DFT results

We ran r2SCAN+rVV10 on Cs$_{3}$Al$_{4}$Rh$_{2}$F$_{21}$ (C222$_{1}$) and found that its shear modulus is 30.5 GPa and its Young's modulus is 75.9 GPa.
We ran r2SCAN on BaSrTa$_{2}$O$_{6}$ (Fm$\bar{3}$m) and found that its shear modulus is 94.1 GPa and its Young's modulus is 244 GPa.
We ran r2SCAN on Hf$_{3}$Au$_{2}$ (P4/nmm) and found that its shear modulus is 60 GPa and its Young's modulus is 157 GPa.
We ran PBE on In3Pd4Tm (Im-3m) and found that its shear modulus is 27.9 GPa and its Young's modulus is 77 GPa.